Calculated properties

Y3C (R-3m, No. 166) was studied in LDA, where its density of states within about 0.2 eV of the Fermi energy equals 1.043 states/eV per atom and its ⟨vF⟩ equals 1.985 10⁵ m/s. Zr2ZnAl3 (R-3m, No. 166) was studied in LDA, where its density of states within about 0.2 eV of the Fermi energy equals 0.510 states/eV per atom. Co2AgAl (P3m1, No. 156) (-1% [1-100] uniaxial strain) was studied in HSE06, where its density of states within about 0.2 eV of the Fermi energy equals 0.189 states/eV per atom, its spin polarization around the Fermi energy equals -8.82 %, its maximum spin magnetic moment on a single atom equals 2.336 μ_B, its energy difference ΔE with respect to the unstrained lattice equals 0.557 meV per atom and its uniaxial stress σ (positive in tension) equals -1.308 GPa. Within r2SCAN, VAu7 (Fm-3m, No. 225) (keeping the VRh7 lattice) is found to have a density of states within about 0.2 eV of the Fermi energy of 0.486 states/eV per atom, a spin polarization around the Fermi energy of 45.75 % and a maximum spin magnetic moment on a single atom of 2.678 μ_B. ZnPdNiIn (F-43m, No. 216) was studied in PBEsol, where its density of states within about 0.2 eV of the Fermi energy equals 0.463 states/eV per atom, its ⟨vF⟩ equals 7.527 10⁵ m/s, its Voigt–Reuss–Hill shear modulus equals 18.25 GPa, its Young's modulus (Voigt–Reuss–Hill average) equals 52.61 GPa, its elastic constant C11 equals 150.6 GPa and its elastic constant C12 equals 150.2 GPa. IrAu2 (I4/mmm, No. 139) was studied in MS2, where its density of states within about 0.2 eV of the Fermi energy equals 1.109 states/eV per atom, its ⟨vF⟩ equals 3.231 10⁵ m/s and its maximum spin magnetic moment on a single atom equals 0.005 μ_B. Within vdW-DF-cx, Sn3Si7 (I-4m2) (-3% uniaxial strain along [110]) (remark: doubtful: the average over energy may be far from the value at the Fermi level itself, and can even change the other way) is found to have a density of states within about 0.2 eV of the Fermi energy of 0.154 states/eV per atom. Within HSE06, ZrMoZn4 (F-43m, No. 216) ((111) biaxial strain, ε = -0.5%) is found to have a density of states within about 0.2 eV of the Fermi energy of 0.325 states/eV per atom, an energy difference ΔE with respect to the unstrained lattice of 0.663 meV per atom and an average in-plane stress (tensile positive) of -1.456 GPa. Nb4CN2 (I-4m2) was studied in rev-vdW-DF2, where its density of states within about 0.2 eV of the Fermi energy equals 0.492 states/eV per atom. ditin trisulfide (C2/m, No. 12) was studied in r2SCAN+rVV10+SOC, where its density of states within about 0.2 eV of the Fermi energy equals 0.236 states/eV per atom. Tl2PBi (I-42d) (on the lattice of In2PBi) was studied in PBEsol, where its density of states within about 0.2 eV of the Fermi energy equals 0.108 states/eV per atom. Pd5SnSi (P4/mmm) was studied in HSE06, where its density of states within about 0.2 eV of the Fermi energy equals 0.124 states/eV per atom. Within r2SCAN+rVV10, MnCoPtNi (Pmmm, No. 47) (+1.5% biaxial strain in (001), no Poisson relaxation) is found to have a density of states within about 0.2 eV of the Fermi energy of 0.506 states/eV per atom, a ⟨vF⟩ of 5.148 10⁵ m/s, a spin polarization around the Fermi energy of -33.47 % and a maximum spin magnetic moment on a single atom of 3.907 μ_B. ZrReSe3Te (P3m1, No. 156) (4 GPa) was studied in rVV10, where its density of states within about 0.2 eV of the Fermi energy equals 0.770 states/eV per atom. CaCd5 (P6/mmm, No. 191) (keeping the CaAu5 lattice) was studied in MS-B86bl, where its density of states within about 0.2 eV of the Fermi energy equals 0.306 states/eV per atom. Ba2CuZnO4 (P4/mmm, No. 123) was studied in r2SCAN, where its density of states within about 0.2 eV of the Fermi energy equals 0.088 states/eV per atom. Within PBEsol, Cu3Ag (I4/mmm) (on the lattice of Cu3In) is found to have a density of states within about 0.2 eV of the Fermi energy of 0.305 states/eV per atom, a ⟨vF⟩ of 10.68 10⁵ m/s, a free-carrier plasma energy averaged over all directions of 8.618 eV, an in-plane Drude plasma frequency of 8.580 eV, a ħω_p,c of 8.695 eV and a directionally averaged resistivity–mean free path product of 7.397 10⁻¹⁶ Ω m². Within MGGAC, CaNiCuSi (P63mc, No. 186) is found to have a density of states within about 0.2 eV of the Fermi energy of 0.380 states/eV per atom. CSi7 (P-4m2, No. 115) was studied in GFN1-xTB (tight binding), where its density of states within about 0.2 eV of the Fermi energy equals 0.041 states/eV per atom. YRuZn (P-6m2, No. 187) was studied in HSE12s+SOC, where its density of states within about 0.2 eV of the Fermi energy equals 0.305 states/eV per atom and its ⟨vF⟩ equals 6.472 10⁵ m/s. Within r2SCAN+D3(BJ)-ATM, Nb5Mo3 (P4/mmm, No. 123) ((100) biaxial strain, ε = -2%) is found to have a density of states within about 0.2 eV of the Fermi energy of 0.718 states/eV per atom, an energy difference ΔE with respect to the unstrained lattice of 18.33 meV per atom and an average in-plane stress (tensile positive) of -8.720 GPa. Within r2SCAN, Hf2MoPd (P4/mmm, No. 123) is found to have a density of states within about 0.2 eV of the Fermi energy of 0.643 states/eV per atom and a ⟨vF⟩ of 4.396 10⁵ m/s. Within rVV10, Zr3Se4Te2 (P-3m1) is found to have a density of states within about 0.2 eV of the Fermi energy of 0.228 states/eV per atom. Na3Au2Br (P4/mmm, No. 123) was studied in r2SCAN, where its density of states within about 0.2 eV of the Fermi energy equals 0.091 states/eV per atom. Within r2SCAN, ordered Mg0.5Zn0.5Cu (Cmmm, No. 65) (keeping the MgPd2Zn lattice) is found to have a density of states within about 0.2 eV of the Fermi energy of 0.284 states/eV per atom, a ⟨vF⟩ of 11.17 10⁵ m/s, a free-carrier plasma energy averaged over all directions of 8.671 eV and a directionally averaged resistivity–mean free path product of 8.403 10⁻¹⁶ Ω m². GaSc3SeTe5 (Pm) was studied in r2SCAN+rVV10, where its density of states within about 0.2 eV of the Fermi energy equals 0.084 states/eV per atom. Within PBEsol, Sc2SbTe (P-6m2) is found to have a density of states within about 0.2 eV of the Fermi energy of 0.502 states/eV per atom, a ⟨vF⟩ of 4.267 10⁵ m/s, a Voigt–Reuss–Hill shear modulus of 41.37 GPa, a Young's modulus (Voigt–Reuss–Hill average) of 103.8 GPa, an elastic constant C11 of 105.1 GPa and an elastic constant C12 of 43.62 GPa. Within r2SCAN+SOC, Hf6CNO (P312, No. 149) (-3% [1-100] uniaxial strain) is found to have a density of states within about 0.2 eV of the Fermi energy of 0.612 states/eV per atom. Within r2SCAN, ordered TiCd0.75Hg0.25 (I4/mmm, No. 139) is found to have a density of states within about 0.2 eV of the Fermi energy of 0.601 states/eV per atom, a spin polarization around the Fermi energy of 31.01 % and a maximum spin magnetic moment on a single atom of 1.080 μ_B. AgBi3Se6 (P-1, No. 2) was studied in PBEsol+D3(BJ) (remark: doubtful: it relaxed to a cell whose proportions differ from the given one's by over 8%), where its density of states within about 0.2 eV of the Fermi energy equals 0.357 states/eV per atom. Sn4SiGe3 (R3m) was studied in AM05+SOC, where its density of states within about 0.2 eV of the Fermi energy equals 0.121 states/eV per atom. Within PBEsol, Ti2MoGa (P4/mmm, No. 123) is found to have a density of states within about 0.2 eV of the Fermi energy of 0.651 states/eV per atom, a ⟨vF⟩ of 3.598 10⁵ m/s, a Voigt–Reuss–Hill shear modulus of 62.06 GPa, a Young's modulus (Voigt–Reuss–Hill average) of 164.2 GPa, an elastic constant C11 of 249.5 GPa and an elastic constant C12 of 119.3 GPa.